Simulation summary

Q: What does r²SCAN with spin–orbit coupling give for HgTeO3 (P-1)?
A: The spin-orbit-induced spin splitting in the valence band is 0.00 meV, the valence-band spin-splitting coefficient α is 0.00 eV Å, the spin splitting of the conduction band is 0.00 meV and the conduction-band spin-splitting coefficient α is 0.00 eV Å.

Task: estimate the DFT-r2SCAN result for orthorhombic Sr2Pd4Zn5 intermetallic (Fmmm).
Answer: incompressibility 77 GPa

Q: What does DFT-r2SCAN give for β-K2SO4-type dipotassium selenate?
A: The main component Vzz of the EFG tensor at Se is -0.94 ×10²¹ V/m² and the electric field gradient asymmetry η at the selenium nucleus is 0.73.

Q: What does r²SCAN+U+rVV10 give for KMn5Br12 (C2/m)?
A: The average volume of potassium atoms by Bader partitioning is 19.6 Å^3, the average volume of manganese atoms by Bader partitioning is 12.1 Å^3 and the average volume of bromine atoms by Bader partitioning is 35.4 Å^3.

Task: estimate the r²SCAN+rVV10 result for monoclinic rubidium cerium yttrium sulfide (Rb3CeY2S6) (C2/m).
Answer: local magnetic moment on Ce 0.99 μ_B

Task: estimate the DFT-r2SCAN result for tetragonal strontium cobalt zinc nitride (Sr2CoZnN) (P4/mmm).
Answer: average volume of strontium atoms by Bader partitioning 19.5 Å^3, average volume of cobalt atoms by Bader partitioning 20.2 Å^3, average volume of zinc atoms by Bader partitioning 31.9 Å^3 and average volume of nitrogen atoms by Bader partitioning 14.8 Å^3

Q: What does DFT-r2SCAN give for Ti4AuIn (Cmmm)?
A: The N(EF) is 0.63 per eV per atom.

Task: estimate the DFT-r2SCAN result for orthorhombic potassium sodium gallium oxide (K2NaGaO3) (Cmme).
Answer: elastic shear modulus 33.6 GPa, tensile modulus 85.6 GPa, Poisson's ratio 0.27, density 3.26 g/cc, K 62.1 GPa and AU 0.30

Task: estimate the DFT-r2SCAN result for rhombohedral samarium cobalt boride (SmCo12B6) (R-3m).
Answer: main component Vzz of the EFG tensor at B 0.70 ×10²¹ V/m², electric field gradient asymmetry η at the boron nucleus 0.65, B quadrupolar coupling constant CQ (absolute value) 0.688 MHz and highest nuclear quadrupole resonance frequency of boron 0.367 MHz

Q: What does r²SCAN+rVV10 give for sylvanite AgAuTe4?
A: The second-order elastic constant C46 is -7.2 GPa.

Q: What does DFT-r2SCAN give for monoclinic calcium uranium neptunium nitride (Ca3UNp2N6) (C2/m)?
A: The U 6d orbital occupancy per atom is 1.9, the EF-referenced center of mass of the occupied U 6d partial DOS is -3.77 eV, the U 5f orbital occupancy per atom is 2.6, the EF-referenced center of mass of the occupied U 5f partial DOS is -1.77 eV, the Np 6d orbital occupancy per atom is 1.7 and the EF-referenced center of mass of the occupied Np 6d partial DOS is -3.53 eV.

Q: What does DFT-r2SCAN give for MnRhPdAl (I-4m2)?
A: The R(450 nm) is 56 %, the R(550 nm) is 58 %, the R(633 nm) is 57 % and the R(650 nm) is 57 %.

Task: estimate the DFT-r2SCAN result for ZnIn2Ga6 (P2/m).
Answer: main component Vzz of the EFG tensor at Zn 2.80 ×10²¹ V/m², electric field gradient asymmetry η at the zinc nucleus 0.71, Zn quadrupolar coupling constant CQ (absolute value) 8.25 MHz, highest nuclear quadrupole resonance frequency of zinc 2.29 MHz, main component Vzz of the EFG tensor at In -6.37 ×10²¹ V/m² and electric field gradient asymmetry η at the indium nucleus 0.89

Q: What does DFT-r2SCAN give for V4W3Mo (Pmmm)?
A: The ⟨q_Bader⟩(V) is 0.71 e, the ⟨q_Bader⟩(W) is -0.77 e and the ⟨q_Bader⟩(Mo) is -0.53 e.

Q: What does DFT-r2SCAN give for orthorhombic lithium rhodium boride (Li2Rh3B2) (Pbam)?
A: The ε2 at 0.5 eV excluding the intraband (Drude) term is 36, the ε2 at 0.75 eV excluding the intraband (Drude) term is 24, the ε2 at 1 eV excluding the intraband (Drude) term is 25, the ε2 at 1.25 eV excluding the intraband (Drude) term is 19, the ε2 at 1.5 eV excluding the intraband (Drude) term is 19 and the ε2 at 2 eV excluding the intraband (Drude) term is 17.

Task: estimate the DFT-r2SCAN result for Y2Sc3Ni2 (C2/m).
Answer: ⟨q_Bader⟩(Y) 0.99 e, ⟨q_Bader⟩(Sc) 0.98 e and ⟨q_Bader⟩(Ni) -2.45 e